## Ba₂CoF₆ (barium cobalt fluoride) (P-1)
r2SCAN+U results
averaged Ba self-IFC: 108 N/m
averaged Co self-IFC: 223 N/m
averaged F self-IFC: 78 N/m

## Mn₂FeCr₃O₈ (manganese iron chromium oxide) (R-3m)
r2SCAN+U results
averaged Mn self-IFC: 176 N/m
averaged Fe self-IFC: 240 N/m
averaged Cr self-IFC: 356 N/m
averaged O self-IFC: 219 N/m

## Cs₃Fe₂S₄ (cesium iron sulfide) (Pnma)
r2SCAN+rVV10 results
averaged Cs self-IFC: 34 N/m
averaged Fe self-IFC: 164 N/m
averaged S self-IFC: 103 N/m

## AuInS₂ (gold indium sulfide) (R-3m)
r2SCAN results
averaged Au self-IFC: 120 N/m
averaged In self-IFC: 123 N/m
averaged S self-IFC: 160 N/m